{"compound": "wurtz-stannite copper cadmium tin sulfide", "system": "Hg substitutional on Cd (HgCd), 1 out of 4", "method": "DFT-HSE06", "substitution energy E_sub [eV]": 1.1}
{"compound": "NiNb₂S₄Se₂", "system": "Te substitutional on S (TeS) (next to 3 Nb) in a sheet, 1 out of 12", "method": "DFT-r2SCAN", "substitution energy E_sub [eV]": 1.0}
{"compound": "orthorhombic CoNiB", "space_group": "Fdd2", "system": "Ga substitutional on Co (GaCo), 1 out of 8", "method": "DFT-r2SCAN", "substitution energy E_sub [eV]": 0.5}
{"compound": "Sr3Pt7Zn2", "space_group": "C2/m", "system": "Ni substituting for Zn, 1 in 6", "method": "DFT-PBEsol", "substitution energy E_sub [eV]": 0.9}
{"compound": "monoclinic BaBiO3", "space_group": "C2/m", "system": "W substituting for Bi (site 2 of 2), 1 in 6", "method": "optB86b-vdW", "remark": "doubtful: it includes the strain energy of another functional's geometry", "substitution energy E_sub [eV]": -5.3}
{"compound": "fergusonite yttrium niobate", "system": "Re substitutional on Y (ReY), 1 out of 8", "method": "DFT-PBEsol", "substitution energy E_sub [eV]": 10.3}
{"compound": "Cr3Ge", "space_group": "Pm-3n", "system": "Mg substituting for Ge, 1 in 8", "method": "BEEF-vdW", "substitution energy E_sub [eV]": 2.3}
{"compound": "Pt3NiAl2", "space_group": "C2/m", "system": "Ag substituting for Pt (next to 6 Al, 2 Ni and 4 Pt), 1 in 18", "method": "r2SCAN+SOC", "remark": "doubtful: it includes the strain energy of another functional's geometry", "substitution energy E_sub [eV]": 1.6}
{"compound": "Cu2ZnSnS4", "space_group": "I-4", "system": "Ta substituting for Zn, 1 in 5", "method": "DFT-HSE06", "remark": "doubtful: it includes the strain energy of another functional's geometry", "substitution energy E_sub [eV]": 2.4}
{"compound": "CdAs2", "space_group": "I4122", "system": "Mn substituting for Cd, 1 in 16", "method": "DFT-PBEsol", "substitution energy E_sub [eV]": 1.0}
{"compound": "trigonal Co₂AlSi₂", "space_group": "P3̄m1", "system": "Li substitutional on Al (LiAl), 1 out of 6", "method": "r2SCAN+rVV10", "substitution energy E_sub [eV]": 1.1}
{"compound": "tetragonal MgLa₃In₁₂", "space_group": "P4/mmm", "system": "Sr substitutional on La (SrLa) (site 1 of 2), 1 out of 6", "method": "DFT-PBEsol", "substitution energy E_sub [eV]": 0.8}
{"compound": "monoclinic Ag₃In", "space_group": "C2/m", "system": "Ge substitutional on In (GeIn), 1 out of 8", "method": "PET-OMat-S (machine-learned potential)", "substitution energy E_sub [eV]": 0.7}
{"compound": "thortveitite-type indium germanate", "space_group": "C2/m", "system": "Ni substitutional on In (NiIn), 1 out of 6", "method": "DFT-r2SCAN", "substitution energy E_sub [eV]": 3.5}
{"compound": "rhombohedral Co₂AuSi₄", "space_group": "R3̄m", "system": "Cd substitutional on Au (CdAu), 1 out of 4", "method": "r2SCAN+SOC", "substitution energy E_sub [eV]": 0.3}
{"compound": "InAlO2", "space_group": "R-3m", "system": "Si substituting for Al, 1 in 7", "method": "DFT-r2SCAN", "remark": "doubtful", "substitution energy E_sub [eV]": 1.6}
{"compound": "monoclinic Ag₂Ga₂S₃Te", "space_group": "C2", "system": "Br substitutional on S (BrS) (site 1 of 2), 1 out of 12", "method": "DFT-r2SCAN", "substitution energy E_sub [eV]": 1.4}
{"compound": "Zr3Ga5", "space_group": "Cmcm", "system": "Hg substituting for Ga (site 1 of 3), 1 in 20", "method": "DFT-PBEsol", "substitution energy E_sub [eV]": 0.9}
{"compound": "orthorhombic BaSr₂RhO₅", "space_group": "Immm", "system": "Bi substitutional on Rh (BiRh), 1 out of 4", "method": "MACE-MPA-0 (machine-learned potential)", "substitution energy E_sub [eV]": -0.2}
{"compound": "monoclinic Sr₃In₁₁", "space_group": "C2/m", "system": "K substitutional on Sr (KSr) (12-fold site), 1 out of 6", "method": "DFT-PBEsol", "substitution energy E_sub [eV]": 1.1}
{"compound": "Pd5CuIn2", "space_group": "Pbam", "system": "Pt substituting for Cu, 1 in 4", "method": "DFT-HSE06", "substitution energy E_sub [eV]": 0.2}
{"compound": "rhombohedral Si₆C", "space_group": "R3m", "system": "S substitutional on C (SC) (site 1 of 2), 1 out of 8", "method": "DFT-PBEsol", "substitution energy E_sub [eV]": -2.6}
{"compound": "ilmenite-type zinc metatitanate", "system": "Ag substitutional on Ti (AgTi), 1 out of 8", "method": "DFT-r2SCAN", "substitution energy E_sub [eV]": 11.6}
{"compound": "KFeAs", "space_group": "P4/nmm", "system": "Co substituting for Fe, 1 in 8", "method": "DFT-r2SCAN", "remark": "doubtful: it includes the strain energy of another functional's geometry", "substitution energy E_sub [eV]": -0.8}
{"compound": "Mg2PN3", "space_group": "Cmc21", "system": "Pb substituting for P, 1 in 8", "method": "DFT-PBEsol", "substitution energy E_sub [eV]": 7.9}
{"compound": "tetragonal Ag₅Cu₂", "space_group": "I4/mmm", "system": "Mg substitutional on Ag (MgAg) (site 3 of 3), 1 out of 25", "method": "optPBE-vdW", "remark": "doubtful: it includes the strain energy of another functional's geometry", "substitution energy E_sub [eV]": -0.7}
{"compound": "FrScSe2", "space_group": "P63/mmc", "system": "Rb substituting for Fr, 1 in 8", "method": "r2SCAN+rVV10", "substitution energy E_sub [eV]": -0.1}
{"compound": "orthorhombic Sr₂ZnO₃", "space_group": "Pnma", "system": "S substitutional on O (SO) (site 1 of 3), 1 out of 24", "method": "SevenNet-l3i5 (machine-learned potential)", "substitution energy E_sub [eV]": 1.8}
{"compound": "tetragonal MoNi₉Al₂", "space_group": "P4/mmm", "system": "Zn substitutional on Ni (ZnNi) (site 3 of 4), 1 out of 36", "method": "PET-OMat-S (machine-learned potential)", "substitution energy E_sub [eV]": 0.2}
{"compound": "Cu2ZnGeTe4", "space_group": "I-42m", "system": "Hf substituting for Zn, 1 in 4", "method": "WC", "remark": "doubtful: it includes the strain energy of another functional's geometry", "substitution energy E_sub [eV]": 0.1}
{"compound": "tetragonal BaPt₂P", "space_group": "I4₁/amd", "system": "Se substitutional on P (SeP), 1 out of 8", "method": "r2SCAN+D3(BJ)-ATM", "substitution energy E_sub [eV]": 0.1}
{"compound": "SrAgCu2Sb2", "space_group": "P-3m1", "system": "Hf substituting for Sr, 1 in 4", "method": "vdW-DF-cx", "remark": "doubtful: it includes the strain energy of another functional's geometry", "substitution energy E_sub [eV]": 1.7}